Simulation summary

crystal, space group, case, theory, remark, core-level Al 2p binding-energy shift (relative to the perfect crystal) [eV], initial-state part of the Al 2p shift (relative to the perfect crystal) [eV], final-state (screening) part of the Al 2p shift (relative to the perfect crystal) [eV]
alpha-alumina, "R-3c, rhombohedral", "Cd_Al defect, charge -1, atom: Al with 6 O at 1.90 to 1.93 Å, 2.9 Å from the defect", r2SCAN ΔSCF, "such values missed their lab check, which had only other elements", -0.62, -0.61, -0.01